DFT results

| crystal | space group | case | theory | remark | surface energy per unit area [J m⁻²] |
|---|---|---|---|---|---|
| PbF3 (001) surface | Fm-3m | 18.0 Å slab | PBEsol | - | 0.18 |
| NbPtAu (010) surface | Cmcm | 14.9 Å slab | optB88-vdW | doubtful: it includes the strain energy of another functional's geometry | 2.72 |
| CsAc2F7 (100) surface | Cmmm | 3.9 Å slab | PET-MAD-S 1.6 (machine-learned potential) | - | 0.48 |
| Ta6Ru5Rh (100) surface | C2/m | 18.7 Å slab | PBEsol | - | 3.07 |